Crystal, System, Method, Remark, Isotropic ²⁹Si hyperfine parameter A_iso [MHz], Anisotropic HF interaction constant b for ²⁹Si (defined by A∥ = a + 2b) [MHz]
zinc-blende SiGe, "(B_Ge + V_Si) complex, an ordered alloy, charge -1, spin 1, about C3v symmetry, nucleus: Si with 4 Ge at 2.40 to 2.42 Å, 2.42 Å from the atom with the most spin, mean of 3 alike", hybrid DFT (HSE06), the ground state is unsure; the isotropic part lacks core polarization, -3.32, -1.16